{"compound": "ordered Al0.5In0.5", "space_group": "P4/mmm, no. 123", "method": "PET-MAD-S 1.6 (machine-learned potential)", "remark": "doubtful: the cell and its end members may not have kept one structure", "mixing energy relative to Al and In in the Fm-3m structure [meV/atom]": 191.7}